Computed values

- orthorhombic CsF₇LuSc (Amm2, #38): HSE06 (remark: doubtful: it includes the strain energy of another functional's geometry) energy of mixing from CsSc2F7 and CsLu2F7 in the Cmmm structure 7.533 meV/atom